Computed values

Crystal; Symmetry; Method; Remark; Electron effective mass [m_e]
LaInSe2; P21; r²SCAN+D3(BJ); -; 0.57
MgMoO4 (magnesium molybdate); No. 14; HISS; doubtful; 2.89
SiGeS4; No. 4; rVV10; -; 0.90
Li5VO5 (lithium vanadium oxide); No. 12; r²SCAN+D3(BJ)-ATM; doubtful; 1.27
ScAlO3 (scandium aluminate); No. 161; r2SCAN; doubtful; 2.77
C6N6O3; No. 176; r²SCAN+D3(BJ); -; 2.68
Sn4Ge2SeTe5; No. 156; r2SCAN; -; 0.28
Ba2GaVO6 (barium gallium vanadium oxide); No. 225; HSE06; -; 1.64
MgCd3Hg2S6; P3m1; N12; -; 0.13
BeCdGe2P4; No. 82; r2SCAN; -; 0.27
Cs2HgGeSe4; I-42m; HSE06; -; 0.28
In2GaAl2As5; Imm2; r2SCAN; -; 0.08
Li2PdH4 (lithium palladium hydride); No. 139; LDA+SOC; -; 0.33
Sn4S5Se3; No. 156; LDA; -; 0.30
NaLa2TaS6 (sodium lanthanum tantalum sulfide); No. 146; AM05; doubtful; 1.66
Ag2TiCl6 (silver titanium chloride); No. 148; PBEsol; doubtful; 1.67